First-principles data

Compound, Space group, Functional, Mean density of states in a window of roughly ±0.2 eV centred on EF [states/eV per atom], Spin polarization near EF [%], Largest atomic spin magnetic moment [Bohr magnetons]
MoZn4, Im-3m, HSE06, 0.475, -42.57, 2.533